We ran transition-state theory on ωB97M-V//r2SCAN+rVV10 on the reaction SiMe3Cl → SiMe3* + Cl* (SiMe3Cl = chlorotrimethylsilane) on amorphous HfO2 with 6.7 OH/nm² (1.19 nm² cell, gas at 10 Pa) (remark: r2SCAN+rVV10 missed its lab check on sticking probabilities; a lower path may exist; one patch of a glass that a learned potential made; with estimated vibrations) and found that its log10(k/s⁻¹) from the adsorbed state at 250 °C is 2.1. When the reaction MoOF4 → MoOF3* + F* (opening one of the surface's Si-O bonds) on methylated amorphous SiO2 with 2.8 Si-CH3/nm² and 1.4 OH/nm² (model of SiOCH) (1.45 nm² cell, gas at 10 Pa) is calculated with transition-state theory on rev-vdW-DF2//r2SCAN+rVV10 (remark: this method missed its lab check on sticking probabilities; a higher saddle may lie on the way; one patch of a glass that a learned potential made; the slab may have a lower form; with estimated vibrations), the log10(k/s⁻¹) from the adsorbed state at 250 °C is 2.6.